monoclinic Mg<sub>4</sub>Cd<sub>6</sub>Se<sub>3</sub>STe<sub>6</sub> (space group C2, monoclinic)
functional: HSE06
density: 4.742 g/cm^3
mean NN distance: 2.707 angstrom
a-axis length: 6.334 angstrom
unit-cell edge length b: 31.53 angstrom
c lattice constant: 6.334 angstrom
cell angle beta (conventional cell): 90.01 deg

orthorhombic La<sub>2</sub>Cu<sub>4</sub>AsP<sub>3</sub> (space group Amm2, orthorhombic)
functional: r2SCAN
density: 6.657 g/cm^3
mean NN distance: 2.516 angstrom
a-axis length: 5.566 angstrom
unit-cell edge length b: 5.563 angstrom
c lattice constant: 11.28 angstrom
average distance from P to its 4 nearest neighbors: 2.348 angstrom